Computed values

| Formula | Symmetry | System | experimental value | Theory | Remark | Result |
|---|---|---|---|---|---|---|
| ordered NaBeAs0.25P0.75 | No. 107 | P = 6 GPa | - | DFT-PBEsol | without LO-TO splitting | highest zone-center phonon 617 cm⁻¹ |
| Cd1 Cs2 O2 | No. 139 | lattice fixed to that of Rb2CdO2 | - | HSE06+BSE | - | binding energy of the lowest direct exciton 1.133 eV |
| Ir2 Ni2 V1 | No. 12 | - | - | RPA@r²SCAN | - | formation energy -0.24 eV per atom |
| Cs4 H4 S1 Se2 Te1 | No. 8 | - | - | rMS-RPBEl | doubtful: it relaxed to a cell whose proportions differ from the given one's by over 8% | formation energy -0.71 eV per atom |
| Co1 P1 S1 | No. 31 | [100] axis strained uniaxially by +1% | unstrained Co1 P1 S1 (pyrite-type derivative, tetragonal): band gap = 0.4 eV (298 K) | hybrid DFT (HSE06) | - | calculated band gap 1.24 eV |
| Ga1 Na1 O4 Zn2 | No. 121 | under biaxial strain of +2% in the (110) plane, other dimensions fixed | - | DFT (r2SCAN) | without LO-TO splitting | highest zone-center phonon 629 cm⁻¹ |
| Mg3 Rh4 Zr1 | No. 123 | - | - | MACE-MPA-0 (machine-learned potential) | - | shear modulus (Hill average) 62.59 GPa; Young's modulus (Hill average) 161.8 GPa; elastic constant C11 225.4 GPa; elastic constant C12 74.27 GPa; elastic constant C13 98.56 GPa; elastic constant C33 179.8 GPa |
| S2 Sn1 Zn1 | No. 166 | - | - | DFT-PBEsol | - | bulk modulus 76 GPa |